r²SCAN gives Rb3Ag2F9 (P-3m1, #164) a volume of 17.2 Å³ per atom.

HSE06 gives Cs3NaNp2O9 (P-3m1) a calculated band gap of 2.78 eV.

r²SCAN predicts that MgRh6Bi4 (P-6m2) has a mean Bader basin volume (Mg) of 8.1 Å³, a mean Bader basin volume (Rh) of 19.5 Å³ and a mean Bader basin volume (Bi) of 21.8 Å³.

r²SCAN predicts that CaSc3Pt8 (R3m) has a formation energy of -1.00 eV per atom.

r²SCAN+rVV10 gives C5H5N6NaO (P21/c) an elastic constant (C11) of 63.1 GPa, an elastic constant (C12) of 13.5 GPa, an elastic constant (C13) of 7.4 GPa, an elastic constant (C22) of 65.8 GPa, an elastic constant (C23) of 6.3 GPa and an elastic constant (C33) of 24.1 GPa.

r²SCAN gives Zr2Ni6Ga (P-3m1, #164) a field gradient Vzz (Zr) of 0.71 ×10²¹ V/m², a field gradient's asymmetry (Zr) of 0.00, a quadrupole coupling size (Zr) of 3.01 MHz, a highest NQR line (Zr) of 0.902 MHz, a field gradient Vzz (Ni) of 2.57 ×10²¹ V/m² and a field gradient's asymmetry (Ni) of 0.78.

r²SCAN+U gives Cu3As4O6F6 (I23, #197) a nearest neighbours (As–O) of 1.81 Å and a nearest neighbours (Cu–F) of 1.87 Å.

r²SCAN shifted to the HSE06 gap predicts that Na2LiIrCl6 (R3, #146) has a refractive index at long wavelengths of 1.75, an electronic permittivity of 3.08, a refractive index at 589 nm of 1.79, a birefringence at long wavelengths of 0.016, a birefringence at 589 nm of 0.019 and a Abbe number of 30.

r²SCAN predicts that the 237Np Mössbauer spectrum of K4HgNp3O12 (Im-3m, #229) has an isomer shift against NpAl2 (Np) of -60 mm/s.

r²SCAN+rVV10 gives C9H8CuN4O3 (P-1, #2) an energy above hull of 319 meV/atom, a cohesive energy of 4.94 eV/atom and a density of 1.81 g/cm³.

r²SCAN gives CaYSi3 (Cmcm, #63) a volume of 20.7 Å³ per atom.

r²SCAN predicts that Sr2Ni4ZnSb3 (P-4m2, #115) has a resistivity times mean free path along worst axis of 25.4 ×10⁻¹⁶ Ω m².

r²SCAN+rVV10 gives RbAgNpSe3 (Cmcm) a band centre from the valence band top (filled shells, Np 5f) of -0.81 eV, an electrons per atom (filled shells, Se 4p) of 4.6 and a band centre from the valence band top (filled shells, Se 4p) of -2.01 eV.

r²SCAN gives Zr2Cu2Al (Cmmm, #65) an electrons per atom (filled shells, Zr 4d) of 3.2, a band centre from the Fermi level (filled shells, Zr 4d) of -1.96 eV, an electrons per atom (filled shells, Cu 3d) of 9.6, a band centre from the Fermi level (filled shells, Cu 3d) of -3.53 eV, an electrons per atom (filled shells, Al 3p) of 2.5 and a band centre from the Fermi level (filled shells, Al 3p) of -2.52 eV.

r²SCAN gives Fe5Ge (Cmmm, #65) a resistivity times mean free path along worst axis of 12.2 ×10⁻¹⁶ Ω m² and a spin polarisation of current of 62 %.

r²SCAN predicts that the 119Sn Mössbauer spectrum of SrPt2AlSn (P4/nmm, #129) has an isomer shift against CaSnO3 or SnO2 (Sn) of 1.70 mm/s, a quadrupole splitting (Sn) of 0.15 mm/s, a field gradient Vzz (Sn) of -1.83 ×10²¹ V/m² and a field gradient's asymmetry (Sn) of 0.00.

r²SCAN with spin–orbit coupling gives NaAgSe (Pnma, #62) a valence spin splitting of 0.00 meV, a valence spin splitting coefficient α of 0.00 eV Å, a conduction spin splitting of 0.00 meV and a conduction spin splitting coefficient α of 0.00 eV Å.

r²SCAN+rVV10 predicts that C3H12B5NO10 (P-1, #2) has a mean Bader charge (C) of 0.05 e, a mean Bader charge (H) of 0.37 e, a mean Bader charge (B) of 2.43 e, a mean Bader charge (O) of -1.56 e and a mean Bader charge (N) of -1.16 e.

r²SCAN+rVV10 predicts that Y4SnAsTe2 (P2/m) has a unscreened plasma energy of free electrons of 3.45 eV, a least unscreened plasma energy over polarisations of 3.26 eV, a lowest plasmon of 15.57 eV, a sunlight absorbed by an opaque piece of 63 %, a daylight through a 10 nm film of 44 % and a width of hyperbolic range of 0.00 eV.

r²SCAN+U predicts that RbCo(SO4)2 (C2/m, #12) has a hole mass (at 3° from a) of 3.9 m_e, a hole mass (along b) of 5.0 m_e and a hole mass (at 3° from the normal to the ab plane) of 44 m_e.

HSE06 predicts that Rb2CoSe2 (Ibam) has a calculated band gap of 3.32 eV.

r²SCAN with spin–orbit coupling predicts that NaRhBr4 (C2/m, #12) has a valence spin splitting of 0.00 meV, a valence spin splitting coefficient α of 0.00 eV Å, a conduction spin splitting of 0.00 meV and a conduction spin splitting coefficient α of 0.00 eV Å.

r²SCAN predicts that Hf2AlSn (P21/m, #11) has a formation energy of -0.36 eV per atom.

HSE06 gives Eu4As2O (I4/mmm) a calculated band gap of 0.00 eV.